bare W(110) versus hydroxylated monoclinic ZrO2(-111), with 4.5 bridging OH per nm², initial uptake of tetrakis(dimethylamido)hafnium after the inhibitor (dimethylamino)trimethylsilane (100 Pa; a layer with a one-molecule gap in each cell wherever it stays), precursor at 10 Pa; transition-state theory on rev-vdW-DF2//r2SCAN+rVV10 (no better than guessing on published processes) (remark: this method missed its lab check on sticking probabilities; first steps on ideal surfaces, not a film's selectivity; this approach missed its lab check on selectivity; uptake on W(110) may be too high); log10 of the uptake rate ratio of W(110) to ZrO2 at 150 °C 10.2